First-principles data

Compound & Symmetry & Functional & Maximum dynamically screened moment of a d shell in the paramagnetic state [Bohr magnetons] & max. d-shell μ$_{inst}$ [Bohr magnetons] & Quasiparticle mass enhancement \\
\hline
CoPt3Ni4 & P4/mmm & PBEsol+DMFT & 1.518 & 1.857 & 2.726 \\